Computed values

Crystal  Symmetry  System  experimental value  Functional  Remark  Result
NaCd2InSeS3  #8  -  -  PET-MAD-S 1.6 (machine-learned potential)  -  enthalpy of formation -0.93 eV/atom
ordered Mg0.5Cd0.5Ag  #225  -  -  GGA-PBEsol  -  calculated electronic band gap 0.00 eV
SrAg2Ga2  I4/mmm  -  -  PET-MAD-S 1.6 (machine-learned potential)  doubtful: it relaxed to a cell whose proportions differ from the given one's by over 8%  Hill-averaged shear modulus GH 24.11 GPa; Hill Young's modulus EH 63.95 GPa; elastic stiffness constant C11 97.46 GPa; elastic stiffness constant C12 30.29 GPa; elastic stiffness constant C13 53.50 GPa; elastic stiffness constant C33 83.91 GPa
PdAuPtSn2  #156  -  -  r2SCAN+rVV10  -  enthalpy of formation -0.36 eV/atom
BeZnSi2SbP3  #1  -  -  r²SCAN  doubtful  static dielectric constant ε0 11.7
MnPd8  #139  -  -  HSE  -  enthalpy of formation -0.30 eV/atom
WOI4  #87  -  -  HSE12+SOC  doubtful: so small a gap may close between the k-points  calculated electronic band gap 0.03 eV
BeCdSn2P4  #82  -  -  PET-OMat-S (machine-learned potential)  -  V/N 23.0 Å³ per atom
PbTaNbO6  #8  -  -  r2SCAN+rVV10  -  average electron effective mass 1.15 m_e
WCuNi2  #119  -  -  GGA-PBEsol  -  elastic stiffness constant C13 222.8 GPa; elastic stiffness constant C33 310.9 GPa; elastic stiffness constant C44 136.8 GPa; Poisson's ratio (Voigt–Reuss–Hill average) 0.376; polycrystalline P-wave velocity 5.192 km s⁻¹; polycrystalline transverse sound velocity 2.311 km s⁻¹
HfO2  Pca21  -4.5% uniaxial strain along [001]  unstrained HfO2 (monoclinic, P21/c): highest zone-centre phonon = 774 cm⁻¹ (highest Raman-active mode, Raman spectroscopy)  r²SCAN  without LO-TO splitting  highest Γ-point phonon frequency 763 cm-1
ScTiNi4  F-43m  -  -  GGA-PBEsol  -  compression modulus 180 GPa